Calculated properties

We ran hybrid DFT (HSE06) on Al$_{6}$O$_{12}$Te (R-3, #148) and found that its bulk elastic modulus is 237 GPa.

We ran DFT (PBEsol) on Cu$_{2}$InO$_{4}$Y (P2/m, #10) and found that its highest phonon frequency at q = 0 for the cell used in the calculation is 666.4 1/cm and its mixing energy relative to YCuO$_{2}$ and InCuO$_{2}$ in the R-3m structure is 27.86 meV atom⁻¹.

We ran vdW-DF-cx on NbRuZn (P6$_{3}$/mmc, #194) and found that its enthalpy of formation is 0.06 eV atom⁻¹.

When GeLaNi (I4$_{1}$md, #109) is calculated with DFT (r2SCAN), the enthalpy of formation is -0.77 eV atom⁻¹.

When IrMnTe4 (P2/m) is calculated with vdW-DF-cx, the magnetization M is 0.50 μB/atom.

We ran DFT (r2SCAN) on Ag$_{4}$LaZn$_{2}$ (I4/mmm, #139) and found that its volume per atom is 19.0 Å^3/atom.

When N$_{3}$Sc$_{2}$Y (P2$_{1}$/m, #11) is calculated with DFT (r2SCAN), the enthalpy of formation is -2.10 eV atom⁻¹.

We ran hybrid DFT (HSE06) on CuPtVW (Pmmm, #47) and found that its volume per atom is 13.8 Å^3/atom.

We ran DFT (r2SCAN) on Ga$_{2}$Ni$_{2}$Sn (P-3m1, #164) (-3% biaxial strain in the (0001) plane) and found that its a is 4.120 Å, its unit cell dimension c is 4.985 Å, its D$_{calc}$ is 8.511 g/cm3, its average nearest-neighbor distance is 2.407 Å, its shortest Ni–neighbor distance in the first coordination shell is 2.382 Å and its d$_{max}$ from Ni to its first coordination shell is 2.856 Å.

When wurtzite aluminum monophosphide (P6$_{3}$mc, #186) (at 1.5 GPa) is calculated with DFT (r2SCAN) (remark: without LO-TO splitting), the highest-frequency Γ mode without LO–TO splitting is 448 1/cm.

We ran hybrid DFT (HSE06) on GeRhRuTi (F-43m, #216) (remark: doubtful: the cell is unstable against strain in DFT) and found that its elastic stiffness constant C$_{11}$ is -66.01 GPa, its elastic stiffness constant C$_{12}$ is 393.6 GPa and its elastic stiffness constant C$_{44}$ is 91.95 GPa.

We ran SevenNet-0 (machine-learned potential) on Au$_{2}$BeGeO$_{4}$ (I-4, #82) and found that its highest phonon frequency at q = 0 for the cell used in the calculation is 773.1 1/cm.

We ran optB88-vdW on AsGa$_{2}$InP$_{2}$ (I-4m2, #119) (+2.4% biaxial strain in the (001) plane) and found that its ΔE vs. the undeformed cell is 8.170 meV atom⁻¹ and its mean in-plane normal stress in the tension-positive convention is 2.268 GPa.

We ran DFT (PBEsol) on SbRh3 (Pm-3m) (-1.2% biaxial strain in the (001) plane) and found that its volume per atom is 14.7 Å^3/atom.

When LiSc2NbO6 (R3) is calculated with hybrid DFT (HSE06), the calculated energy gap is 5.43 eV.

We ran SevenNet-l3i5 (machine-learned potential) on AlGa2NAs2 (Imm2) (+0.75% uniaxial strain along [100]) (remark: without LO-TO splitting) and found that its highest-frequency Γ mode without LO–TO splitting is 458 1/cm.

We ran hybrid DFT (HSE06) on Cu$_{2}$GaTi (F-43m, #216) and found that its volume per atom is 13.6 Å^3/atom.

When GeSe2 (Pa-3) (on the lattice of PbSe2) is calculated with MACE-MPA-0 (machine-learned potential), the frequency of the lowest Γ-point optical mode (negative values denote imaginary frequencies) is -128.3 1/cm.

When CuSTeY (Cm, #8) is calculated with DFT (r2SCAN), the volume per atom is 24.0 Å^3/atom.

We ran rVV10 on GeAlSbSe (P3m1) and found that its enthalpy of formation is -0.31 eV atom⁻¹.

We ran hybrid DFT (HSE06) on ordered Sn$_{0.5}$Si$_{1.5}$GeN$_{4}$ (Pm, #6) and found that its enthalpy of formation is -0.48 eV atom⁻¹.

We ran mBEEF on K$_{3}$P$_{2}$SbSr$_{3}$ (P-62m, #189) and found that its conduction-band effective mass is 0.21 m_0.

We ran hybrid DFT (HSE06) on NiCu (Pmma) and found that its calculated energy gap is 0.00 eV.

When Ni$_{2}$Pt$_{3}$ (C2/m, #12) is calculated with DFT (PBEsol) (remark: without LO-TO splitting), the highest-frequency Γ mode without LO–TO splitting is 223 1/cm.